DFT results

reaction WH2Cp2(g) → W(s) + 5/3 CHCCHCHCCH(g) + 8/3 H2(g) / rev-vdW-DF2 (remark: this method missed its lab check, putting depositions too far uphill) / electronic energy of reaction: 6.84 eV / free energy of reaction, ΔG_r, at 200 °C and a partial pressure of 1 bar for each gas: 3.58 eV / free energy of reaction, ΔG_r, at 300 °C and a partial pressure of 1 bar for each gas: 3.01 eV / free energy of reaction, ΔG_r, at 400 °C and a partial pressure of 1 bar for each gas: 2.43 eV
reaction NiCp(NO)(g) + 23/2 O3(g) → Ni(s) + 5 CO2(g) + 1/2 N2(g) + 23/2 O2(g) + 5/2 H2O(g) / optB88-vdW//rev-vdW-DF2 (remark: this method missed its lab check, putting depositions too far uphill) / electronic energy of reaction: -42.11 eV / free energy of reaction, ΔG_r, at 200 °C and a partial pressure of 1 bar for each gas: -46.69 eV / free energy of reaction, ΔG_r, at 300 °C and a partial pressure of 1 bar for each gas: -47.69 eV / free energy of reaction, ΔG_r, at 400 °C and a partial pressure of 1 bar for each gas: -48.67 eV